CdY4Zn2Al [R-3m]; PET-OMAD-S (machine-learned potential); energy of formation -0.38 eV/atom
CsZnAlF6 [P312]; HSE06 (remark: doubtful: it includes the strain energy of another functional's geometry); energy of formation -3.18 eV/atom
TiWB [Cmcm]; r2SCAN; energy of formation -0.61 eV/atom
Ti6RuTe2 [P-62m]; PET-OMat-S (machine-learned potential); energy of formation -0.42 eV/atom
Pt3Ni2Au [P4/mmm]; PBEsol; energy of formation -0.03 eV/atom
AlBAsSb [Pmm2]; HSE06 (remark: doubtful: it includes the strain energy of another functional's geometry); energy of formation 0.08 eV/atom
Y6InBiCO [F-43m]; SCAN; energy of formation -1.20 eV/atom
ordered GaP0.6Sb0.4 [R3m]; PBEsol; energy of formation -0.22 eV/atom
NiSi2 [Cmce]; PET-OMat-S (machine-learned potential); energy of formation -0.33 eV/atom; vs observed: NiSi2 (CaF2 type, Fm-3m): formation enthalpy = -20.7 kcal/mol
thortveitite-type In2Si2O7; LDA (remark: doubtful: it includes the strain energy of another functional's geometry); energy of formation -2.61 eV/atom
Ag3BiS4 [I-42m]; r2SCAN+SOC; energy of formation -0.07 eV/atom
Zr6PtSi2 [P-62m]; r2SCAN; energy of formation -0.76 eV/atom
Hf2TaIrO8 [Cmm2]; PBEsol; energy of formation -2.67 eV/atom
LuCuSe2 [R-3m]; optPBE-vdW; energy of formation -1.11 eV/atom
V2Pd2C [R-3m]; r2SCAN+D3(BJ)-ATM; energy of formation -0.44 eV/atom
RbVBr6 [C2/m]; PBEsol; energy of formation -1.07 eV/atom